Crystal; Space group; System; Theory; Remark; Result
Pt8LaBaB2; No. 191; neutral C_i, 36-atom cell; HSE; -; density of states within about 0.4 eV of the Fermi energy 0.268 states/eV per atom
GaLa3C; No. 12; -; r²SCAN; -; density of states within about 0.4 eV of the Fermi energy 0.769 states/eV per atom
Ti3Ge; No. 139; Sn_Ge, 1 in 9; HSE; -; density of states within about 0.4 eV of the Fermi energy 0.680 states/eV per atom
TiTaCN; R3m; B substituting for C, 1 in 7; r2SCAN-L; -; density of states within about 0.4 eV of the Fermi energy 0.335 states/eV per atom
Sn2Co3Se2; No. 166; Ga_Sn (8-fold site), 1 in 8; r²SCAN; -; "density of states within about 0.4 eV of the Fermi energy 0.504 states/eV per atom; spin polarisation of the electronic states near the Fermi level -28.17 %; highest spin moment of any atom 1.267 μB"
NbHf4C2N3; No. 107; -; r²SCAN; -; density of states within about 0.4 eV of the Fermi energy 0.285 states/eV per atom
Y5Ni2Sn; Fmmm; neutral Y vacancy (14-fold site), 32-atom cell; HSE; -; density of states within about 0.4 eV of the Fermi energy 0.782 states/eV per atom
Zn3Hf3N; No. 227; B_N, 1 in 4; N12; -; density of states within about 0.4 eV of the Fermi energy 0.577 states/eV per atom
Ti3Te5; No. 2; -; HSE03; -; density of states within about 0.4 eV of the Fermi energy 0.501 states/eV per atom
CdI2-type TiTe2; -; -; LDA; -; density of states within about 0.4 eV of the Fermi energy 0.517 states/eV per atom
tetragonal IrV; -; Pt_Ir, 1 in 16; GGA-PBEsol; -; density of states within about 0.4 eV of the Fermi energy 1.033 states/eV per atom
RhW3B3; No. 63; neutral W_Rh, 42-atom cell; r²SCAN; -; density of states within about 0.4 eV of the Fermi energy 0.370 states/eV per atom
Zr3Mg; No. 59; neutral V_Mg, 32-atom cell; HSE; -; density of states within about 0.4 eV of the Fermi energy 0.860 states/eV per atom
Ga2Sc2La; No. 139; -; r2SCAN+SOC; -; density of states within about 0.4 eV of the Fermi energy 0.877 states/eV per atom
Zn2Pu; No. 227; W_Pu, 1 in 8; MS-B86bl; -; "density of states within about 0.4 eV of the Fermi energy 1.585 states/eV per atom; spin polarisation of the electronic states near the Fermi level 61.92 %; total magnetic moment per cell 38.51 μB; highest spin moment of any atom 5.318 μB"
ordered Hf0.125Zr0.25Ti0.625N; No. 160; -; BLYP; -; density of states within about 0.4 eV of the Fermi energy 0.417 states/eV per atom
Al4TaHf; No. 216; -; r²SCAN; -; density of states within about 0.4 eV of the Fermi energy 0.428 states/eV per atom
GdMg3; No. 225; Y_Gd, 1 in 8; GGA-PBEsol; not the ground state; "density of states within about 0.4 eV of the Fermi energy 1.282 states/eV per atom; spin polarisation of the electronic states near the Fermi level -61.79 %; total magnetic moment per cell 50.08 μB; highest spin moment of any atom 7.092 μB"
β′-Mg9Si5; -; Sn_Si (site 1 of 3), 1 in 10; LDA; -; density of states within about 0.4 eV of the Fermi energy 0.119 states/eV per atom
AlMn2Ti; No. 123; Cu_Mn, 1 in 16; GGA-PBEsol; -; "density of states within about 0.4 eV of the Fermi energy 0.722 states/eV per atom; spin polarisation of the electronic states near the Fermi level -50.60 %; total magnetic moment per cell 19.64 μB; highest spin moment of any atom 1.838 μB"
ordered Ge0.5Si5.5C; No. 8; N_C (site 1 of 2), 1 in 6; HISS; -; density of states within about 0.4 eV of the Fermi energy 0.048 states/eV per atom
ordered YSe0.75S0.25; No. 221; Bi_Y (next to 6 Se), 1 in 16; optB88-vdW; doubtful: the average over energy may be far from the value at the Fermi level itself, and can even change the other way; density of states within about 0.4 eV of the Fermi energy 0.492 states/eV per atom
Ba2Pd4Sn3Bi; P-4m2; -; r²SCAN; -; density of states within about 0.4 eV of the Fermi energy 0.488 states/eV per atom
ordered Hf2.5Zr0.5C2N; No. 156; neutral C_N (site 1 of 2), 48-atom cell; GGA-PBEsol; -; density of states within about 0.4 eV of the Fermi energy 0.183 states/eV per atom
AuPdO2; No. 194; neutral Pd_Au, 32-atom cell; rev-vdW-DF2; -; density of states within about 0.4 eV of the Fermi energy 0.566 states/eV per atom
Ni3Ti2Si4; No. 164; Ta_Ti, 1 in 8; HISS; -; density of states within about 0.4 eV of the Fermi energy 0.253 states/eV per atom
Sn3PtIr2La3; No. 157; -; HSE; -; density of states within about 0.4 eV of the Fermi energy 0.378 states/eV per atom
WNbSi3C5; No. 156; -; N12; -; density of states within about 0.4 eV of the Fermi energy 0.312 states/eV per atom
CoFeSi; No. 62; Ir_Co, 25% Ir; MVS; -; "density of states within about 0.4 eV of the Fermi energy 0.749 states/eV per atom; spin polarisation of the electronic states near the Fermi level -57.53 %; total magnetic moment per cell 11.91 μB; highest spin moment of any atom 2.702 μB"
Ir2Nb2Mg; No. 127; W_Nb, 1 in 12; LDA; -; density of states within about 0.4 eV of the Fermi energy 0.633 states/eV per atom
AgSnBi; F-43m; Au substituting for Ag, 25% Au; GGA-PBEsol; doubtful; density of states within about 0.4 eV of the Fermi energy 0.328 states/eV per atom
Ba2TiNbO6; Fm-3m; -; MS-B86bl; -; density of states within about 0.4 eV of the Fermi energy 0.223 states/eV per atom